First-principles data

| formula | case | method | remark | density of atomic contacts across the interface between film-side Zr and electrode-side N [per nm²] | minimum d(Zr–N) across the interface (film Zr, electrode N) [angstrom] | ⟨d⟩ of Zr(film)–N(electrode) contacts [angstrom] | density of atomic contacts across the interface between film-side O and electrode-side Hf [per nm²] | minimum d(O–Hf) across the interface (film O, electrode Hf) [angstrom] | ⟨d⟩ of O(film)–Hf(electrode) contacts [angstrom] |
|---|---|---|---|---|---|---|---|---|---|
| shorted MFM stack of HfN(110)/o-Hf0.5Zr0.5O2(001) (Pca21)/HfN(110) | 8 cation planes thick, ordered alloy, rock-salt HfN strained to fit the film, abrupt single-domain model, polarization counted from cubic fluorite, at the interface that the polarization points away from | r2SCAN+rVV10 | not checked against measurements; the electrode is strained by up to 5.1%; the film reconstructed here | 2.5 | 2.08 | 2.13 | 15.1 | 2.11 | 2.18 |